First-principles data

formula, symmetry, case, experiment, functional, remark, result
CeIrSn, #189, "Ag dopant on an Ir site (next to 3 Ce and 6 Sn), 1 of 9 replaced", -, PBEsol, doubtful, total spin magnetic moment of the cell 2.841 Bohr magnetons
Sn5S6Se4, -, "N substituting for S (site 2 of 3) in a sheet, 1 in 12", -, PBEsol, doubtful: the cell isn't fully relaxed, workfunction 6.09 eV
SrMn2F6, #162, "(10-11) facet, film 14.0 angstroms in thickness", -, PBEsol, -, theoretical band gap 1.81 eV
orpiment (As2S3), -, "Bi dopant on an As site (site 2 of 2), 1 of 16 replaced", "undoped As2S3 (monoclinic, P21/c): band gap = 2.5 eV", rVV10, -, theoretical largest eigenvalue gap in the neighborhood of the Fermi level 1.496 eV; theoretical occupied-unoccupied gap 1.496 eV